crystal & symmetry & method & ρ [g/cc] & energy above the convex hull of competing phases [meV/atom] & cohesive energy (E$_{coh}$) [eV per atom] \\
\hline
NaNbN$_{2}$ & No. 166 & r²SCAN & 5.02 & 12 & 5.26 \\